Crystal; Space group; Method; Result
symmetric tilt boundary on the (50-51) plane of hcp ruthenium, rotation axis [1-210]; -; DFT-r2SCAN; d_min(Ru-Ru) 2.43 Å
Ru2Si3; Pbcn; rev-vdW-DF2; "nearest-neighbor Ru-Ru distance 2.874 Å; closest Ru-Si contact 2.330 Å; nearest-neighbor Si-Si distance 2.652 Å"